At the transition-state theory on optB88-vdW//r2SCAN+rVV10 (no better than guessing on published processes) level, the initial uptake of tricarbonyl(trimethylenemethane)ruthenium after the inhibitor benzotriazole (100 Pa; a full layer wherever it stays) on bare Ru(0001) versus amorphous SiO2 with 4.1 OH per nm² (precursor at 10 Pa) (remark: r2SCAN+rVV10 missed its lab check on sticking probabilities; first steps on ideal surfaces, not a film's selectivity; one patch of a glass that a learned potential made; the reference surface relaxed to a lower form; the slab has a lower form; this approach missed its lab check on selectivity; uptake on Ru(0001) is rough; uptake on SiO2 is rough) shows a log10 of the uptake rate on Ru(0001) over that on SiO2 (150 °C) of 4.6, a log10 of the uptake rate on Ru(0001) over that on SiO2 (250 °C) of 7.6 and a log10 of the uptake rate on Ru(0001) over that on SiO2 (350 °C) of 7.2.

According to CCSD(T)//PBE0-D3(BJ), the gas-phase reaction TaPhF4 → TaF4 + Ph (remark: not checked against measurements) has a bond dissociation enthalpy at 298 K of 339.9 kJ/mol.